Compound  Symmetry  System  Theory  Result
Tl2CdBr2Cl2  Ama2  -  r2SCAN+rVV10  total magnetic moment per atom 0.00 μ_B/atom
TiSn7O16  Immm  Cu_Sn center  r2SCAN, against HSE06's band edges  donor ionization energy ΔE_D from the conduction band edge 2.89 eV; acceptor level position above E_v 0.87 eV; distance of the deepest charge transition level from the closer band edge 0.95 eV
ZrVTc2  Fm-3m  (110)-oriented surface  r2SCAN meta-GGA  work function 4.26 eV
BaMg3GeN4  P-1  -  HSE06 hybrid DFT  E_form -0.73 eV per atom